Calculated properties

The (110) face of full-Heusler TiFe₂Si (t_film = 8.0 Å) was studied in r2SCAN+rVV10, where its specific surface energy equals 3.33 J/m2. The (101̄0) face of trigonal Hf₄In₂BN (space group P3̄m1) (t_film = 14.4 Å) was studied in optB88-vdW (remark: doubtful: it includes the strain energy of another functional's geometry), where its specific surface energy equals 2.32 J/m2. Within HSE, the (112̄0) face of rhombohedral LaIrAs₂ (space group R3̄m) (t_film = 6.1 Å) (remark: doubtful: it includes the strain energy of another functional's geometry) is found to have a specific surface energy of 1.28 J/m2. Within LDA, the (110) face of tetragonal TaRh₂Al (space group P4/mmm) (t_film = 6.1 Å) (remark: doubtful: it includes the strain energy of another functional's geometry) is found to have a specific surface energy of 2.88 J/m2. The (110) face of cubic RhO₂ (space group Pa3̄) (t_film = 5.1 Å) was studied in r²SCAN, where its specific surface energy equals 1.95 J/m2. Within r²SCAN, the (100) surface of CoPtCu (space group I4mm) (5.3 Å film) is found to have a specific surface energy of 1.93 J/m2. The (110) surface of Sc4Rh3Cu (space group P4/mmm) (4.5 Å film) was studied in SevenNet-l3i5 (machine-learned potential), where its specific surface energy equals 1.14 J/m2. Within vdW-DF3-opt1, the (101̄0) face of hexagonal Y₃CuAl₅ (space group P6̄2m) (t_film = 12.0 Å) (remark: doubtful: it includes the strain energy of another functional's geometry) is found to have a specific surface energy of 1.46 J/m2. Within SevenNet-0 (machine-learned potential), the (110) face of monoclinic Mg₂V₂O₇ (space group C2/m) (t_film = 10.1 Å) is found to have a specific surface energy of 0.52 J/m2. Within r²SCAN, the (112̄0) face of rhombohedral CaPtAl₂ (space group R3m) (t_film = 10.8 Å) is found to have a specific surface energy of 1.24 J/m2. Within HSE12s, the (101̄0) face of trigonal Hf₂CuZn₆ (space group P3̄m1) (t_film = 9.2 Å) (remark: doubtful: it includes the strain energy of another functional's geometry) is found to have a specific surface energy of 1.41 J/m2. Within optB88-vdW, the (110) face of cubic LiPF₆ (space group Fm3̄m) (t_film = 12.9 Å) (remark: doubtful: it includes the strain energy of another functional's geometry) is found to have a specific surface energy of 0.34 J/m2. Within r2SCAN+rVV10, the (100) face of monoclinic Fe₂Ni₅ (space group C2/c) (t_film = 10.9 Å) (remark: doubtful: it includes the strain energy of another functional's geometry) is found to have a specific surface energy of 2.89 J/m2. The (110) face of tetragonal PuIn (space group P4/mmm) (t_film = 6.6 Å) was studied in HSE (remark: doubtful: it includes the strain energy of another functional's geometry), where its specific surface energy equals 0.64 J/m2. The (001) face of monoclinic ordered Ga₀.₅Al₀.₅P (space group P2₁/m) (t_film = 6.4 Å) was studied in PET-OMAD-S (machine-learned potential), where its specific surface energy equals 0.89 J/m2. The (100) face of tetragonal LaZr₂Ga₂ (space group I4/mmm) (t_film = 8.5 Å) was studied in r2SCAN+SOC (remark: doubtful: it includes the strain energy of another functional's geometry), where its specific surface energy equals 1.51 J/m2. Within vdW-DF2, the (311) face of purple plague (AuAl₂) (t_film = 9.1 Å) (remark: doubtful: it includes the strain energy of another functional's geometry) is found to have a specific surface energy of 0.98 J/m2. Within r²SCAN, the (101̄0) face of hexagonal Sc₂Co₃Si (space group P6₃/mmc) (t_film = 8.6 Å) (remark: doubtful: it includes the strain energy of another functional's geometry) is found to have a specific surface energy of 2.07 J/m2. The (110) face of L10 PtHg (t_film = 16.8 Å) was studied in MACE-MPA-0 (machine-learned potential), where its specific surface energy equals 0.75 J/m2. Within SOGGA, the (100) face of orthorhombic MnB (space group Cmcm) (t_film = 4.4 Å) (remark: doubtful: it includes the strain energy of another functional's geometry) is found to have a specific surface energy of 4.18 J/m2. The (112̄0) face of hexagonal SrNiCuSi (space group P6̄m2) (t_film = 6.1 Å) was studied in r²SCAN, where its specific surface energy equals 1.23 J/m2. Within GGA-PBEsol, the (110) face of orthorhombic V₂AuS₄ (space group Imm2) (t_film = 12.3 Å) is found to have a specific surface energy of 1.07 J/m2. Within r2SCAN+rVV10, the (100) face of tetragonal LaFeCN (space group P4/nmm) (t_film = 3.6 Å) is found to have a specific surface energy of 1.97 J/m2. The (110) face of tetragonal Sc₂In₃ (space group P4/m) (t_film = 10.0 Å) was studied in LDA (remark: doubtful: it includes the strain energy of another functional's geometry), where its specific surface energy equals 1.45 J/m2.